DFT results

Formula, Symmetry, Functional, Average nearest-neighbor distance for zinc atoms [Å]
MgZn3Cd6S2Te8, P1, DFT (r2SCAN), 2.356